Computed values

GaN (gallium(III) nitride), F-P pair (F_N–P_N), charge +2, Cs symmetry, local vibrational mode: the 2nd highest of 4, in a phonon gap by r2SCAN meta-GGA (remark: less sure, as it changed much in a smaller cell) → proportion of the vibrational mode's kinetic energy localised on the phosphorus of the defect 0.47, fraction of the mode's kinetic energy on a nearby N atom 0.23, squared amplitude of the normalized mass-weighted eigenvector on a Ga atom 2.20 Å from the defect P 0.06, squared amplitude of the normalized mass-weighted eigenvector on a Ga atom 2.18 Å from the defect P 0.04, polar angle θ of the displacement relative to c (defect P) 39 deg
GaP (gallium(III) phosphide), vacancy-H pair (V_Ga–H_i), charge -2, C3v symmetry, local vibrational mode: the 3rd highest of 3, mostly of atoms other than the defect's H, in a phonon gap by r2SCAN meta-GGA → squared amplitude of the normalized mass-weighted eigenvector on a P atom 1.42 Å from the defect H 0.45, fraction of the mode's kinetic energy on a nearby Ga atom (largest contribution among 3 such atoms) 0.12, normalized kinetic energy distribution (KED) weight of the Ga atom contributing 2nd most to the mode out of 3 nearby 0.11, mode kinetic energy fraction on the 3rd-largest contributor of 3 nearby Ga atoms 0.11
A-type lanthanum(III) oxide, La-site Al (Al_La), charge -1, Cs but nearly C3v symmetry, local vibrational mode: the 2nd highest of 4 by r2SCAN meta-GGA → proportion of the vibrational mode's kinetic energy localised on the aluminum of the defect 0.42, fractional contribution to the mode's kinetic energy from the largest contributor of 3 oxygen atoms 1.79 Å from the defect's aluminum 0.25, proportion of the vibrational mode's kinetic energy carried by an O neighbour 1.79 Å away from the Al of the defect (2nd greatest share of 3 such neighbours) 0.14, kinetic energy distribution (KED) fraction for the 3rd most contributing of 3 O atoms located 1.79 Å from the defect Al 0.14, polar angle θ of the displacement relative to c (defect Al) 90 deg
4H-carborundum, Mg-Ti pair (Mg_Si–Ti_Si), 4H polytype, charge -1, C1 symmetry, local vibrational mode: the highest of 4, mostly of atoms other than the defect's Mg, in a phonon gap by r2SCAN meta-GGA → squared amplitude of the normalized mass-weighted eigenvector on a C atom 2.08 Å from the defect Mg 0.34, fraction of the mode's kinetic energy on a nearby C atom 0.20, fraction of the mode's kinetic energy on a nearby Ti atom 0.02, proportion of the vibrational mode's kinetic energy localised on the magnesium of the defect 0.02